Computed values

Crystal	Space group	Case	Functional	Crystallographic density Dx [g cm⁻³]	Cohesive energy Ec [eV atom⁻¹]
monoclinic GaBiSiO₅	C2/c, No. 15	spin-restricted	r2SCAN meta-GGA	6.89	5.18